Calculated properties

YLuO4 (yttrium lutetium oxide) [C2/m, No. 12] was studied in r2SCAN+D3(BJ)-ATM (remark: doubtful), where its electron effective mass equals 5.37 electron masses.

Ga2Te3 [Imm2] was studied in r²SCAN, where its volume equals 32 Å³ per atom.

MoAlSi (molybdenum aluminum silicide) [Fdd2, No. 43] was studied in optB88-vdW, where its density of states within about 0.2 eV of the Fermi level equals 0.606 states/eV per atom.

Within optPBE-vdW, MgMoO4 [Cmcm] is found to have a lowest optical phonon at the zone centre (negative if imaginary) of 112.4 cm⁻¹.

CuAu-type In0.5Ga0.5As (+3% [001] uniaxial strain) was studied in PET-OMat-S+D3(BJ) (machine-learned potential) (remark: without LO-TO splitting), where its highest zone-center phonon equals 238 cm⁻¹.

Pb2SnS2Te [P-3m1, No. 164] (pressure: 4 GPa) was studied in GGA-PBEsol, where its lowest optical phonon at the zone centre (negative if imaginary) equals 57.15 cm⁻¹.

Within GGA-PBEsol, MgSnSb2 [I-42d] is found to have an electron effective mass of 0.04 electron masses.

CuAu2SbSe4 [I-4, No. 82] was studied in GGA-PBEsol, where its transverse speed of sound in a polycrystal equals 1.350 km/s and its elastic Debye temperature equals 156.1 K.